Formula  Symmetry  System  Method  Remark  Formation enthalpy [eV]
monoclinic Cd5ZnS2Te4  Pm  neutral missing S atom (site 2 of 2), 24-atom cell, from the pure elements  MS1  doubtful: it includes the strain energy of another functional's geometry  2.63
MgCd2SnO4  Amm2  neutral Cd-on-Mg antisite, 32-atom cell, from the pure elements  PBEsol+D3(BJ)  doubtful: it includes the strain energy of another functional's geometry  3.43
WMoGe4  Cmmm  neutral Ge vacancy (next to 5 Ge, 3 Mo and 2 W), 36-atom cell, from the pure elements  BLYP  doubtful: it includes the strain energy of another functional's geometry  -0.08
tetragonal CoPd2Ni9  P4/mmm  neutral missing Pd atom, 48-atom cell, from the pure elements  DFT-PBEsol  -  1.74